First-principles data

A C atom (bonded to F and 2 C, and to Ir of the surface; one of 2 alike) of intact adsorbed hexafluorobutadiene on clean Ir(111) (surface concentration Γ = 0.98 nm⁻²) was studied in r2SCAN on r2SCAN+rVV10 geometries, where its ground-state QTAIM charge of C equals 0.52 e, its Bader charge of C with the core hole (hole charge included) equals -0.34 e and its Bader electron gain ΔN of the adsorbate in response to core ionization (overestimates the transferred charge) equals 0.98. Within r2SCAN on r2SCAN+rVV10 geometries, a C atom (bonded to 2 O and C) of intact adsorbed acetic acid on Ru(0001), with a quarter layer of O in hcp hollows (2×2) (coverage 0.99 per nm²) is found to have a ground-state QTAIM charge of C of 1.59 e, a Bader charge of C with the core hole (hole charge included) of 0.36 e and a Bader electron gain ΔN of the adsorbate in response to core ionization (overestimates the transferred charge) of 0.88. Within r2SCAN on r2SCAN+rVV10 geometries, a C atom (in C3H9O3Si; bonded to 2 H, O and Si) of the adsorbed product of the step O-SiMe3* + O3 → O-SiMe2(CH2-OOOH)* (earlier: SiMe3(NMe2) binds at O-H and loses NMe2 as HNMe2) on SiO2(101) (α-cristobalite, single SiOH: 4.9 nm⁻²) (surface concentration Γ = 0.61 nm⁻²) (remark: the product may have lower forms) is found to have a ground-state QTAIM charge of C of -0.17 e, a Bader charge of C with the core hole (hole charge included) of -0.82 e and a Bader electron gain ΔN of the adsorbate in response to core ionization (overestimates the transferred charge) of 0.08. A C atom (in C6H7; bonded to H and 2 C; one of 4 alike) of reacted Pt(MeCp)Me3 (split into C8H13Pt (on Si) and CH3 (on Si)) on bare Si(100) in the p(2×2) buckled-dimer reconstruction (surface concentration Γ = 0.85 nm⁻²) was studied in r2SCAN on r2SCAN+rVV10 geometries (remark: other products may be lower; less sure, as electrons probably drifted into a level that the hole pulls down), where its Bader charge of C with the core hole (hole charge included) equals -1.20 e and its Bader electron gain ΔN of the adsorbate in response to core ionization (overestimates the transferred charge) equals 0.31. Within r2SCAN on r2SCAN+rVV10 geometries, a C atom (in C5H5Mg; bonded to H, 2 C and Mg; one of 5 alike) of reacted MgCp2 (split into C5H5Mg (on Al and Ru) and C5H5 (on Ru)) on bare RuAl(110) (coverage 1.00 per nm²) (remark: other products may be lower) is found to have a ground-state QTAIM charge of C of -0.24 e and a difference between the highest and lowest initial-state C 1s shifts of like atoms of 0.07 eV. A C atom (bonded to H, N and C; one of 2 alike) of intact adsorbed pyridine on non-crystalline HfO2 carrying 6.7 fluorine atoms per nm² of surface (surface concentration Γ = 0.84 nm⁻²) was studied in r2SCAN on r2SCAN+rVV10 geometries (remark: one small patch, and a learned potential made the glass; the surface is metastable, as it has a lower form), where its ground-state QTAIM charge of C equals 0.56 e, its Bader charge of C with the core hole (hole charge included) equals -0.71 e and its Bader electron gain ΔN of the adsorbate in response to core ionization (overestimates the transferred charge) equals 0.13. A C atom (bonded to H and 2 C) of intact adsorbed HfCp2Me2 on clean Mo(110) (surface concentration Γ = 0.89 nm⁻²) was studied in r2SCAN on r2SCAN+rVV10 geometries (remark: partly dissociated, with a bond stretched by over 18%; at best metastable, as a reacted form is lower), where its ground-state QTAIM charge of C equals -0.06 e, its Bader charge of C with the core hole (hole charge included) equals -1.25 e and its Bader electron gain ΔN of the adsorbate in response to core ionization (overestimates the transferred charge) equals 0.88. A C atom (bonded to H, N and C, and to W of the surface; one of 2 alike) of intact adsorbed 1,3-dimethylimidazol-2-ylidene on clean W(110) (surface concentration Γ = 0.88 nm⁻²) was studied in r2SCAN on r2SCAN+rVV10 geometries, where its ground-state QTAIM charge of C equals 0.03 e, its Bader charge of C with the core hole (hole charge included) equals -0.88 e and its Bader electron gain ΔN of the adsorbate in response to core ionization (overestimates the transferred charge) equals 0.82. Within r2SCAN on r2SCAN+rVV10 geometries, a C atom (in C6H18N3Sn; bonded to 3 H and N; one of 6 alike) of reacted Sn(NMe2)4 (split into C6H18N3Sn (on Ge) and C2H6N (on Si)) on Si0.5Ge0.5(100)-(2×1), with one H on each dimer atom (coverage 0.82 per nm²) (remark: one random arrangement of the alloy; other products may be lower) is found to have a ground-state QTAIM charge of C of 0.36 e, a Bader charge of C with the core hole (hole charge included) of -0.78 e, a Bader electron gain ΔN of the adsorbate in response to core ionization (overestimates the transferred charge) of 0.21 and a difference between the highest and lowest initial-state C 1s shifts of like atoms of 0.23 eV. A nitrogen–carbon defect pair (N(O)–C(Al)) in corundum (Al2O3) (charge -2, atom: C with 1 N at 1.22 Å, part of the defect) was studied in r2SCAN, where its C Bader charge q (ground state) equals 0.99 e. A C atom (in C6H14NSi; bonded to 3 H and C; one of 4 alike) of reacted SiH3(NiPr2) (split into C6H14NSi (on Rh) and 3 × H (on Rh)) on clean Rh(111) (surface concentration Γ = 1.01 nm⁻²) was studied in r2SCAN on r2SCAN+rVV10 geometries (remark: other products may be lower), where its ground-state QTAIM charge of C equals 0.09 e and its difference between the highest and lowest initial-state C 1s shifts of like atoms equals 0.10 eV. Within r2SCAN, P on Si's site next to a vacancy of Si in 4H-SiC in P63mc (4H polytype, charge -3, on the Si site with 4 C at 1.88 to 1.89 Å and the Si site with 4 C at 1.89 to 1.90 Å, atom: C with 1 P at 1.69 Å and 2 Si at 1.81 Å, 1.7 Å from the defect) is found to have a C Bader charge q (ground state) of -2.45 e and a shift in the QTAIM atomic charge of C from its value in the defect-free crystal of 0.28 e. A C atom (bonded to 3 H and C) of intact adsorbed acetic acid on hydroxylated (-111) face of monoclinic-phase ZrO2 bearing 4.5 bridging OH groups per square nanometer (surface concentration Γ = 0.75 nm⁻²) was studied in r2SCAN on r2SCAN+rVV10 geometries (remark: at best metastable, as a reacted form is lower; a bond of the surface opens), where its ground-state QTAIM charge of C equals -0.02 e, its Bader charge of C with the core hole (hole charge included) equals -1.14 e and its Bader electron gain ΔN of the adsorbate in response to core ionization (overestimates the transferred charge) equals 0.11. Within r2SCAN on r2SCAN+rVV10 geometries, a C atom (bonded to 3 H and C; one of 4 alike) of intact adsorbed SiH3(NiPr2) on clean Cu(111) (surface concentration Γ = 1.14 nm⁻²) (remark: at best metastable, as a reacted form is lower; the hole is probably overscreened in this small cell) is found to have a Bader charge of C with the core hole (hole charge included) of -1.11 e and a Bader electron gain ΔN of the adsorbate in response to core ionization (overestimates the transferred charge) of 0.45. A C atom (in C2H5; bonded to 3 H and C; one of 2 alike) of reacted AlEt3 (split into C2H5Al (on Co and Si) and 2 × C2H5 (on Si)) on uncovered (111) face of CoSi2 with a terminal silicon–cobalt–silicon trilayer (surface concentration Γ = 0.91 nm⁻²) was studied in r2SCAN on r2SCAN+rVV10 geometries (remark: other products may be lower), where its ground-state QTAIM charge of C equals 0.00 e, its Bader charge of C with the core hole (hole charge included) equals -1.12 e and its Bader electron gain ΔN of the adsorbate in response to core ionization (overestimates the transferred charge) equals 0.43. A C atom (in C6H20N3Sn, which has no bond to the surface; bonded to 3 H and N; one of 6 alike) of reacted Sn(NMe2)4 (split into C6H20N3Sn (with H2 from the slab, with no bond to the surface) and C2H7N (with H from the slab, with no bond to the surface)) on O/TiN(111) (1 ML in bulk-continuation N sites, 1/3 of the O present as OH) (surface concentration Γ = 1.08 nm⁻²) was studied in r2SCAN on r2SCAN+rVV10 geometries (remark: an idealized termination; other products may be lower; the hole is probably overscreened in this small cell), where its Bader charge of C with the core hole (hole charge included) equals -0.81 e and its Bader electron gain ΔN of the adsorbate in response to core ionization (overestimates the transferred charge) equals 0.31. A C atom (in C6H18HfN3; bonded to 3 H and N; C-N 1.46 Å) of the adsorbed product of the step Hf(NMe2)4 → Hf(NMe2)3* + NMe2* on clean (10-10)-oriented AlN surface (surface concentration Γ = 1.08 nm⁻²) was studied in r2SCAN on r2SCAN+rVV10 geometries (remark: the product may have lower forms), where its ground-state QTAIM charge of C equals 0.34 e, its Bader charge of C with the core hole (hole charge included) equals -0.79 e and its Bader electron gain ΔN of the adsorbate in response to core ionization (overestimates the transferred charge) equals 0.18. A C atom (bonded to 3 H and C) of intact adsorbed EtOH on clean (110)-oriented GaAs surface (surface concentration Γ = 0.74 nm⁻²) was studied in r2SCAN on r2SCAN+rVV10 geometries, where its ground-state QTAIM charge of C equals -0.01 e, its Bader charge of C with the core hole (hole charge included) equals -1.12 e and its Bader electron gain ΔN of the adsorbate in response to core ionization (overestimates the transferred charge) equals 0.13. Within r2SCAN on r2SCAN+rVV10 geometries, a C atom (in C10H14IrO4; bonded to H and 2 C; one of 2 alike) of the adsorbed product of the step N-H* + Ir(acac)3 → N-Ir(acac)2* + Hacac on β-Si3N4(0001) with 6.0 NH2 and 6.0 NH per nm² (coverage 0.67 per nm²) (remark: the product may have lower forms; less sure, as electrons probably drifted into a level that the hole pulls down) is found to have a Bader charge of C with the core hole (hole charge included) of -1.25 e and a Bader electron gain ΔN of the adsorbate in response to core ionization (overestimates the transferred charge) of 0.20.